| compound | symmetry | functional | remark | ionization energy (G0W0) [eV] | G0W0 electron affinity of the most stable surface [eV] |
|---|---|---|---|---|---|
| ZnGaIO₆(101̄2) surface | P321, No. 150 | band alignment in G0W0 (on r²SCAN's bands) | a learned potential puts a cut that couldn't be used 0.22 J/m² lower | 9.53 | 5.52 |